We ran LDA on the (11-20) surface of CNTi2 [#166] (7.5 Å slab) and found that its E_surf is 3.71 J/m^2.

We ran PBEsol on the (100) surface of NbReSi4 [#12] (7.9 Å slab) and found that its electronic density of states near the Fermi level (within about 0.2 eV) is 0.574 states/eV per atom.